compound	space group	system	theory	remark	axial ⁹¹Zr hyperfine coupling b (A∥ = a + 2b) [MHz]
ordered Hf₀.₅Zr₀.₅O₂	Pc	Si-on-Hf substitution, polar orthorhombic phase, Hf and Zr in alternate (001) planes, charge +1, spin 1/2, about C1 symmetry, nucleus: Zr with 7 O at 2.03 to 2.27 Å, 3.73 Å from the atom with the most spin	HSE	the isotropic part lacks core polarization	-0.37